Q: What does optB88-vdW//rev-vdW-DF2 give for the reaction Si3H8* → SiH3SiH2* + SiH3* on Si-terminated C54-TiSi2(111) precovered with 3.9 (Cp) per nm² (1.82 nm² cell) (remark: the same calculation in rev-vdW-DF2 missed its lab check on clean surfaces' barriers; it may split as it lands; the layer has a lower arrangement that the search missed; the saddle has no imaginary mode on a rigid slab; the layer rearranges into a higher form than its reference, and a lower one may exist; DFT didn't follow the whole path)?
A: The transition-state energy relative to the adsorbed reactant is 2.43 eV.

Q: What does optB88-vdW//rev-vdW-DF2 give for the reaction Ru(PhEt)(chd)* → Ru(chd)* + PhEt* on Ru(0001) precovered with 3.8 NH per nm² (1.59 nm² cell, PhEt: ethylbenzene, chd: 1,3-cyclohexadiene) (remark: the same calculation in rev-vdW-DF2 missed its lab check on clean surfaces' barriers)?
A: The transition-state energy relative to the adsorbed reactant is 1.14 eV.

Task: estimate the r²SCAN+rVV10//rev-vdW-DF2 result for the H-transfer step from adsorbed CH₃C(O)₂CHC(CH₂)O to the Ir(100) surface, CH₃C(O)₂CHC(CH₂)O* → CH₃C(O)₂CHC(CH)O* + H* (remark: the same calculation in rev-vdW-DF2 missed its lab check).
Answer: transition-state energy relative to the adsorbed reactant 0.68 eV

Task: estimate the rev-vdW-DF2 result for N₂H₄* dissociation to NH₂NH* and H* on the Mo(110) surface with 2.3 preadsorbed EtCp ligands per nm² (slab cell with a surface area of 1.75 nm²) (remark: this method missed its lab check on clean surfaces' barriers).
Answer: transition-state energy relative to the adsorbed reactant 0.47 eV and reverse barrier height, Eb,rev, from products at infinite separation on the surface 1.76 eV

Q: What does RPBE//rev-vdW-DF2 give for the reaction HCN* → CN* + H* on Al/Cu-terminated θ-CuAl2(101) (remark: a much lower path may exist)?
A: The transition-state energy relative to the adsorbed reactant is 1.10 eV and the apparent activation energy relative to the gas-phase reactant is 0.47 eV.

Task: estimate the rev-vdW-DF2 result for Rh(hfac)(CO)₂* → Rh(hfac)(CO)* + CO* on Rh(211) + 5.6 O/nm² (1.78 nm² cell, hfac: hexafluoroacetylacetonate) (remark: this method missed its lab check on clean surfaces' barriers).
Answer: transition-state energy relative to the adsorbed reactant 0.21 eV and apparent activation energy relative to the gas-phase reactant -1.92 eV

Task: estimate the RPBE//rev-vdW-DF2 result for Al(CH₃)* → Al* + CH₃* on the Al/Ru-terminated RuAl(110) surface.
Answer: transition-state energy relative to the adsorbed reactant 1.21 eV

Q: What does rev-vdW-DF2 give for the reaction SiH₂I₂* → SiHI₂* + H* on Si-terminated CoSi₂(111) precovered with 0.7 iPr-dad per nm² (1.49 nm² cell, iPr-dad: 1,4-diisopropyl-1,4-diazabutadiene) (remark: this method missed its lab check on clean surfaces' barriers; the saddle is mainly another motion than the bond's breaking)?
A: The transition-state energy relative to the adsorbed reactant is 0.35 eV, the reverse barrier height, Eb,rev, from products at infinite separation on the surface is 1.66 eV and the apparent activation energy relative to the gas-phase reactant is -0.31 eV.

Task: estimate the r²SCAN+rVV10//rev-vdW-DF2 result for the reaction NiCp2* → Ni(Cp)* + (Cp)* on Ni/Si-terminated NiSi(111) precovered with 5.2 CH3 per nm² (slab cell with a surface area of 1.54 nm²) (remark: the same calculation in rev-vdW-DF2 missed its lab check on clean surfaces' barriers; a lower path, on which other bonds change too, may exist; DFT didn't follow the whole path; the saddle is mainly another motion than the bond's breaking).
Answer: transition-state energy relative to the adsorbed reactant 1.77 eV and apparent activation energy relative to the gas-phase reactant 1.40 eV

Task: estimate the optB88-vdW//rev-vdW-DF2 result for Si₂H₆(ads) → SiH₃SiH₂(ads) + H(ads) on MoSi₂(112) (tetragonal, Si termination, Cl precoverage 4.8 nm⁻²) (slab cell with a surface area of 1.24 nm²) (remark: the same calculation in rev-vdW-DF2 missed its lab check on clean surfaces' barriers; the surface itself rearranges; the layer rearranges into a higher form than its reference, and a lower one may exist; only an estimate, as no saddle converged).
Answer: transition-state energy relative to the adsorbed reactant 0.46 eV, reverse barrier height, Eb,rev, from products at infinite separation on the surface 0.78 eV and TS energy shift, covered minus clean surface, gas-referenced -0.02 eV

Q: What does RPBE//rev-vdW-DF2 give for the reaction Al(iPr-amd)* → Al* + iPr-amd* on Al-terminated NiAl(100) (iPr-amd: N,N'-diisopropylacetamidinate)?
A: The transition-state energy relative to the adsorbed reactant is 0.25 eV.

Task: estimate the RPBE//rev-vdW-DF2 result for the CH₃C(CH)OH* → CH₃C(CH)O* + H* step on a η2-CuAl(001) slab with Al/Cu termination, Miller indices referred to axes b < c < a.
Answer: transition-state energy relative to the adsorbed reactant 0.46 eV

Q: What does optB88-vdW//rev-vdW-DF2 give for the reaction Si(CH3)2(OC(CH3)(CHC(CH3)(O)))* → acac* + Si(CH3)2* on Pt(111) (acac: acetylacetonate) (remark: the same calculation in rev-vdW-DF2 missed its lab check)?
A: The transition-state energy relative to the adsorbed reactant is 0.71 eV.

Q: What does optB88-vdW//rev-vdW-DF2 give for the reaction H₂* → 2 H* on Si-terminated tetragonal WSi₂(112) precovered with 8.0 Cl per nm² (slab cell with a surface area of 1.24 nm²) (remark: the same calculation in rev-vdW-DF2 missed its lab check on clean surfaces' barriers; the surface itself rearranges; the layer has a lower arrangement that the search missed; may include a further rebuilding of the surface; the saddle is mainly another motion than the bond's breaking)?
A: The transition-state energy relative to the adsorbed reactant is 0.71 eV.

Q: What does rev-vdW-DF2 give for the reaction Hf(CH3O)(MeCp)2(CH3)* → Hf(cyclo[C(CH2)CHCHCHCH])(CH3O)(MeCp)(CH3)* + H* on Si-terminated HfSi(210) (axes b < c < a) (remark: this method missed its lab check)?
A: The transition-state energy relative to the adsorbed reactant is 1.00 eV and the apparent activation energy relative to the gas-phase reactant is -0.90 eV.